Within SevenNet-l3i5 (machine-learned potential), GaSr₃ [Fm3̄m, no. 225] is found to have a volume per atom of 37 Å3/atom.
Within DFT-PBE, ordered GeS₁.₇₅Se₀.₂₅ [R3m, no. 160] is found to have a G_VRH of 30.50 GPa, a Young's modulus E in the Hill approximation of 75.80 GPa, a c11 of 94.50 GPa, a c12 of 27.91 GPa, a c13 of 22.84 GPa and a c33 of 106.1 GPa.
Within DFT-PBEsol, ZnCaAsI [Pmm2, no. 25] is found to have a volume per atom of 34 Å3/atom.
TiBaO₃ [Pm3̄m, no. 221] (on the lattice of SrTiO3) was studied in DFT-PBEsol, where its mean nearest-neighbor separation equals 2.108 angstrom and its mean Ba-site bond distance (CN = 12) equals 2.753 angstrom.
NbZr₂Hf₄N₇ [C2/m, no. 12] was studied in DFT-PBE, where its calculated energy gap equals 0.0 eV.
Bi₅Pd₄Eu₂ [P2₁/m, no. 11] was studied in PBE+U, where its unit-cell parameter a equals 10.78 angstrom, its b equals 4.659 angstrom, its unit-cell edge length c equals 11.35 angstrom and its β (conventional cell) equals 99.60 °.
Within DFT-PBEsol, MoTiN₂ [P3m1, no. 156] is found to have a unit-cell parameter a of 2.842 angstrom, a unit-cell edge length c of 16.48 angstrom, a ρ of 7.421 g/cc, a mean nearest-neighbor separation of 2.129 angstrom, a min. Mo–1NN distance of 2.163 angstrom and a first-shell Mo bond distance (max.) of 2.171 angstrom.
Within DFT-PBEsol, Zr3CN2 [P-3m1] (+1.5% biaxial strain in the (11-20) plane, other dimensions held) is found to have a mean nearest-neighbor separation of 2.298 angstrom, a min. N–1NN distance of 2.288 angstrom and a first-shell N bond distance (max.) of 2.369 angstrom.
Within revPBE, ordered Cd₀.₅Zn₀.₅O [P3m1, no. 156] is found to have a volume per atom of 15 Å3/atom.
Within SCAN, PdAu [Imm2] is found to have a calculated energy gap of 0.0 eV.
ZrTi3O8 [C222] was studied in DFT (LDA) (remark: doubtful), where its direction-averaged hole mass mh (harmonic mean) equals 2.367 m0.
Within PBE+U, MnMg₃Cs₄F₁₂ [R3̄m, no. 166] is found to have a net spin moment of 0.2 Bohr magnetons per atom.
Within DFT-PBE, CSi₁₁ [C2, no. 5] is found to have a formation energy per atom of 0.1 eV per atom.
Within DFT (LDA), AlLi₅N₂Te [P4/mmm, no. 123] is found to have a lowest zone-center optical phonon frequency (negative if imaginary) of 106.1 cm⁻¹.
Within MS2, ordered Cd₀.₅Hg₀.₅S₀.₅Se₀.₅ [Pmm2, no. 25] (+1.2% biaxial strain in the (001) plane) is found to have a strain energy Es of 0.936 meV/atom and a ⟨σ∥⟩ (tension positive) of 0.479 GPa.
SrCaTiO4 [I4mm] (-1% biaxial strain in the (001) plane) was studied in DFT-PBE (remark: doubtful), where its effective mass of electrons equals 0.60 m0.